| Compound | Symmetry | Case | Method | Remark | Result |
|---|---|---|---|---|---|
| triclinic Au₈In₂Bi | P1̄, #2 | -0.8% (100) biaxial strain | DFT-r2SCAN | - | lattice constant a 5.347 Å; lattice constant b 5.674 Å; lattice constant c 7.953 Å; density 14.98 g/cm³; mean distance to the nearest neighbour 2.833 Å; shortest distance from Au to its first shell of neighbours 2.750 Å |
| trigonal Ca₂CdO₃ | P3̄m1, #164 | - | DFT-PBEsol | - | elastic constant C33 201.9 GPa; elastic constant C44 58.35 GPa; Poisson's ratio (Hill average) 0.283; longitudinal speed of sound in a polycrystal 6.466 km/s; transverse speed of sound in a polycrystal 3.557 km/s; elastic Debye temperature 497.4 K |
| monoclinic InBiSb₂S₃Te₃ | Cm, #8 | Cm configuration, 100% heteroatomic pairs | SevenNet-0+D3(BJ) (machine-learned potential) | - | bulk modulus 32 GPa |
| orthorhombic C₃H₅Br₅NNb | Pna2₁, #33 | constrained to the C₃H₅Cl₅NNb lattice | optB88-vdW | - | calculated band gap 1.63 eV |
| monoclinic La₂Sc₄As₂S | Cm, #8 | -2.4% biaxial strain parallel to (001), zero out-of-plane strain | DFT-r2SCAN | doubtful: the average over energy may be far from the value at the Fermi level itself, and can even change the other way | density of states within about 0.2 eV of the Fermi level 0.811 states/eV per atom |
| orthorhombic K₃NaAg₂SbBi | Imm2, #44 | - | DFT-r2SCAN | - | volume 33.1 Å³/atom |
| monoclinic Pt₃TeSe₃S₂ | Cm, #8 | - | DFT-PBEsol | - | shortest distance from Pt to its first shell of neighbours 2.393 Å; longest distance from Pt to its first shell of neighbours 2.650 Å |
| cubic cobalt diphosphide (CoP₂) | Pa3̄, #205 | - | DFT-r2SCAN | - | formation energy -0.28 eV/atom |